Calculated properties

With r²SCAN, we obtain for an O monovacancy with additional H and F near the interface of amorphous InGaZnO4 capped with amorphous SiO2 (model 2) (distance from interface 1 into the amorphous InGaZnO4: 0.5 Å) (remark: one site in one model; shallow levels aren't counted; includes a wider rearrangement of the stack) an equilibrium charge state over the entire bandgap of amorphous InGaZnO4 of 2 e.